Measurements on undoped ZnTe (cubic, F-43m) find a band gap of 2.26 eV (300 K). According to DFT-HSE06, Ga_{Zn} in sphalerite ZnTe (with 6.25% gallium) has a calculated widest gap near the Fermi level of 1.615 eV and a calculated gap between filled and empty levels of 0.000 eV.